At the DFT (r2SCAN) level, LiPtAs (lithium platinum arsenide) (space group F4̄3m, #216) shows a formation energy of -0.55 eV atom⁻¹.

According to DFT (r2SCAN), MgHg(SCN)4 (space group I-4) has a formation energy of -0.07 eV atom⁻¹.

According to DFT (r2SCAN), IrZn2 (space group Cmcm) has a formation energy of -0.29 eV atom⁻¹.

At the hybrid DFT (HSE06) level, ilmenite SnMgO₃ shows a formation energy of -2.13 eV atom⁻¹.

At the DFT (r2SCAN) level, intermetallic ScV₂Ga₄ (space group I4/mmm, #139) shows a formation energy of -0.51 eV atom⁻¹.

At the DFT (r2SCAN) level, ScBH (space group R-3m) shows a formation energy of -0.77 eV atom⁻¹.

According to DFT (r2SCAN), Ag₂GeO₃ (space group P2₁2₁2₁, #19) has a formation energy of -0.98 eV atom⁻¹.

At the DFT (r2SCAN) level, Mg₂Ru₂BeB (magnesium ruthenium beryllium boride) (space group F222, #22) shows a formation energy of -0.12 eV atom⁻¹.

According to r2SCAN+rVV10, YTl₂O (yttrium thallium oxide) (space group P4/nmm, #129) has a formation energy of -1.72 eV atom⁻¹.

At the r2SCAN+rVV10 level, MgBaSbBr (space group P3̄m1, #164) shows a formation energy of -1.50 eV atom⁻¹.

At the r2SCAN+rVV10 level, intermetallic Mg₃Pt₂ (space group P6/mmm, #191) shows a formation energy of -0.38 eV atom⁻¹.

At the r2SCAN+D4 level, HfSe2S (space group P21/m) shows a formation energy of -1.27 eV atom⁻¹.

At the DFT (r2SCAN) level, TlNaS₂O₆ (space group R3m, #160) shows a formation energy of -1.49 eV atom⁻¹.

According to DFT (r2SCAN), LaC₆ (lanthanum carbide) (space group P6/mmm, #191) has a formation energy of -0.14 eV atom⁻¹.

According to r2SCAN+rVV10, LaSeF (space group P6₃/mmc, #194) has a formation energy of -3.38 eV atom⁻¹.

At the DFT (r2SCAN) level, Y₃Ag₄Si₄ (yttrium silver silicide) (space group Immm, #71) shows a formation energy of -0.54 eV atom⁻¹.

At the DFT (r2SCAN) level, Sr₄IrPt₃P₄ (strontium iridium platinum phosphide) (space group R3, #146) shows a formation energy of -1.23 eV atom⁻¹.

According to DFT (r2SCAN), Mg₂PdH₂ (magnesium palladium hydride) (space group I4/mmm, #139) has a formation energy of -0.31 eV atom⁻¹.

At the DFT (r2SCAN) level, intermetallic Os₂BeAl (space group Fm3̄m, #225) shows a formation energy of -0.13 eV atom⁻¹.

According to vdW-DF3-opt2, Nb2CS2 (space group R-3m) has a formation energy of -0.97 eV atom⁻¹.

According to r2SCAN+rVV10, Cd5Te4Cl2 (space group C2/c) has a formation energy of -0.75 eV atom⁻¹.

At the DFT (r2SCAN) level, ErCuP₂ (erbium copper phosphide) (space group Pnma, #62) shows a formation energy of -1.00 eV atom⁻¹.

At the DFT (r2SCAN) level, intermetallic TiWAl₆ (space group P4/mmm, #123) shows a formation energy of -0.32 eV atom⁻¹.

According to HSE06+D3, Zn2SiH2F6 (space group Cmce) has a formation energy of -2.11 eV atom⁻¹.

According to DFT (r2SCAN), Er₂NiGe₆ (erbium nickel germanide) (space group Amm2, #38) has a formation energy of -0.53 eV atom⁻¹.

According to DFT (r2SCAN), intermetallic CaNiIn₄ (space group Cmcm, #63) has a formation energy of -0.38 eV atom⁻¹.

According to DFT (r2SCAN), intermetallic LaIn₂ (space group P6/mmm, #191) has a formation energy of -0.65 eV atom⁻¹.

According to DFT (r2SCAN), LaAgBi2 (space group P4/nmm) has a formation energy of -0.68 eV atom⁻¹.

According to DFT (r2SCAN), CaSr₂C₃S (space group P2₁, #4) (no spin) has a formation energy of -0.81 eV atom⁻¹.

According to DFT (r2SCAN), intermetallic ScZr₂Tc (space group Fm3̄m, #225) has a formation energy of -0.08 eV atom⁻¹.

According to DFT (r2SCAN), KAsO₂ (space group Pbcm, #57) has a formation energy of -1.67 eV atom⁻¹.

At the DFT (r2SCAN) level, Cu₂As (copper arsenide) (space group P4/nmm, #129) shows a formation energy of 0.01 eV atom⁻¹.